Simulation summary

r2SCAN meta-GGA predicts that TiZr5 [P-62m] has an imaginary part of the interband dielectric function at 3 eV of 16 and an imaginary part of the interband dielectric function at 5 eV of 8.1.
r2SCAN meta-GGA predicts that Nb6MoCr [I4/mmm] has an imaginary part of the interband dielectric function at 3 eV of 20 and an imaginary part of the interband dielectric function at 5 eV of 17.
r2SCAN meta-GGA gives Mg2PtBi [P4/mmm] an imaginary part of the interband dielectric function at 0.5 eV of 89, an imaginary part of the interband dielectric function at 0.75 eV of 61, an imaginary part of the interband dielectric function at 1 eV of 21, an imaginary part of the interband dielectric function at 1.25 eV of 18, an imaginary part of the interband dielectric function at 1.5 eV of 13 and an imaginary part of the interband dielectric function at 2 eV of 12.
r²SCAN+rVV10 predicts that BaBi4Mg2Sr [I4mm] has an imaginary part of the interband dielectric function at 3 eV of 15 and an imaginary part of the interband dielectric function at 5 eV of 8.1.
r2SCAN meta-GGA gives Al3Pt4Y2Zn [P-4m2] an imaginary part of the interband dielectric function at 3 eV of 7.4 and an imaginary part of the interband dielectric function at 5 eV of 7.7.
r²SCAN+rVV10 predicts that Ba3Bi4Zn2 [C2/m] has an imaginary part of the interband dielectric function at 3 eV of 16 and an imaginary part of the interband dielectric function at 5 eV of 6.0.
r2SCAN meta-GGA predicts that AlAuSc2 [P4/mmm] has an imaginary part of the interband dielectric function at 0.5 eV of 63, an imaginary part of the interband dielectric function at 0.75 eV of 34, an imaginary part of the interband dielectric function at 1 eV of 28, an imaginary part of the interband dielectric function at 1.25 eV of 20, an imaginary part of the interband dielectric function at 1.5 eV of 17 and an imaginary part of the interband dielectric function at 2 eV of 14.
r2SCAN meta-GGA predicts that La4Pt3Sn [Pmm2] has an imaginary part of the interband dielectric function at 3 eV of 12 and an imaginary part of the interband dielectric function at 5 eV of 8.5.
r2SCAN meta-GGA gives Cu4GaSr2Zn3 [P-4m2] an imaginary part of the interband dielectric function at 3 eV of 4.5 and an imaginary part of the interband dielectric function at 5 eV of 3.8.
r2SCAN meta-GGA predicts that CuSn [Cmcm] has an imaginary part of the interband dielectric function at 0.5 eV of 54, an imaginary part of the interband dielectric function at 0.75 eV of 47, an imaginary part of the interband dielectric function at 1 eV of 48, an imaginary part of the interband dielectric function at 1.25 eV of 31, an imaginary part of the interband dielectric function at 1.5 eV of 28 and an imaginary part of the interband dielectric function at 2 eV of 21.
r2SCAN meta-GGA gives As3Rh4Sn [Imm2] an imaginary part of the interband dielectric function at 0.5 eV of 39, an imaginary part of the interband dielectric function at 0.75 eV of 38, an imaginary part of the interband dielectric function at 1 eV of 34, an imaginary part of the interband dielectric function at 1.25 eV of 23, an imaginary part of the interband dielectric function at 1.5 eV of 23 and an imaginary part of the interband dielectric function at 2 eV of 19.
r2SCAN meta-GGA predicts that CaPd3Zn2 [P6/mmm] has an imaginary part of the interband dielectric function at 3 eV of 6.5 and an imaginary part of the interband dielectric function at 5 eV of 4.4.
r2SCAN meta-GGA predicts that Al4IrPdSr2 [Amm2] has an imaginary part of the interband dielectric function at 3 eV of 7.8 and an imaginary part of the interband dielectric function at 5 eV of 5.4.
r2SCAN meta-GGA gives CuPdTa [P-6m2] an imaginary part of the interband dielectric function at 0.5 eV of 38, an imaginary part of the interband dielectric function at 0.75 eV of 28, an imaginary part of the interband dielectric function at 1 eV of 22, an imaginary part of the interband dielectric function at 1.25 eV of 21, an imaginary part of the interband dielectric function at 1.5 eV of 18 and an imaginary part of the interband dielectric function at 2 eV of 25.
r2SCAN meta-GGA gives NNbTi4 [C2/c] an imaginary part of the interband dielectric function at 0.5 eV of 87, an imaginary part of the interband dielectric function at 0.75 eV of 67, an imaginary part of the interband dielectric function at 1 eV of 43, an imaginary part of the interband dielectric function at 1.25 eV of 33, an imaginary part of the interband dielectric function at 1.5 eV of 26 and an imaginary part of the interband dielectric function at 2 eV of 21.
r2SCAN meta-GGA predicts that Au2Cu2Pt [Cmmm] has an imaginary part of the interband dielectric function at 0.5 eV of 52, an imaginary part of the interband dielectric function at 0.75 eV of 29, an imaginary part of the interband dielectric function at 1 eV of 23, an imaginary part of the interband dielectric function at 1.25 eV of 18, an imaginary part of the interband dielectric function at 1.5 eV of 15 and an imaginary part of the interband dielectric function at 2 eV of 16.
r2SCAN meta-GGA gives AgPdSc4 [F-43m] an imaginary part of the interband dielectric function at 0.5 eV of 65, an imaginary part of the interband dielectric function at 0.75 eV of 29, an imaginary part of the interband dielectric function at 1 eV of 33, an imaginary part of the interband dielectric function at 1.25 eV of 25, an imaginary part of the interband dielectric function at 1.5 eV of 24 and an imaginary part of the interband dielectric function at 2 eV of 23.
r2SCAN meta-GGA gives Cu4Pt3Sc2 [C2/m] an imaginary part of the interband dielectric function at 0.5 eV of 51, an imaginary part of the interband dielectric function at 0.75 eV of 44, an imaginary part of the interband dielectric function at 1 eV of 34, an imaginary part of the interband dielectric function at 1.25 eV of 22, an imaginary part of the interband dielectric function at 1.5 eV of 18 and an imaginary part of the interband dielectric function at 2 eV of 17.
r2SCAN meta-GGA predicts that Co2IrRuTa2Zn2 [P-4m2] has an imaginary part of the interband dielectric function at 3 eV of 19 and an imaginary part of the interband dielectric function at 5 eV of 11.
r2SCAN meta-GGA gives HfIr3Zr2 [Immm] an imaginary part of the interband dielectric function at 0.5 eV of 53, an imaginary part of the interband dielectric function at 0.75 eV of 47, an imaginary part of the interband dielectric function at 1 eV of 25, an imaginary part of the interband dielectric function at 1.25 eV of 23, an imaginary part of the interband dielectric function at 1.5 eV of 24 and an imaginary part of the interband dielectric function at 2 eV of 25.
r2SCAN meta-GGA gives AlRu3Sc4 [P4/mmm] an imaginary part of the interband dielectric function at 0.5 eV of 55, an imaginary part of the interband dielectric function at 0.75 eV of 26, an imaginary part of the interband dielectric function at 1 eV of 19, an imaginary part of the interband dielectric function at 1.25 eV of 18, an imaginary part of the interband dielectric function at 1.5 eV of 18 and an imaginary part of the interband dielectric function at 2 eV of 17.
r²SCAN+rVV10 gives BiSn4Te3 [I4/mmm] an imaginary part of the interband dielectric function at 3 eV of 10 and an imaginary part of the interband dielectric function at 5 eV of 2.2.
r²SCAN+rVV10 predicts that LaY2Bi3 [P-3m1] has an imaginary part of the interband dielectric function at 0.5 eV of 2.3, an imaginary part of the interband dielectric function at 0.75 eV of 2.1, an imaginary part of the interband dielectric function at 1 eV of 12, an imaginary part of the interband dielectric function at 1.25 eV of 16, an imaginary part of the interband dielectric function at 1.5 eV of 13 and an imaginary part of the interband dielectric function at 2 eV of 12.
r²SCAN+rVV10 gives At6Cs2Pd [Fm-3m] an imaginary part of the interband dielectric function at 0.5 eV of 2.3, an imaginary part of the interband dielectric function at 0.75 eV of 8.5, an imaginary part of the interband dielectric function at 1 eV of 14, an imaginary part of the interband dielectric function at 1.25 eV of 17, an imaginary part of the interband dielectric function at 1.5 eV of 9.8 and an imaginary part of the interband dielectric function at 2 eV of 1.7.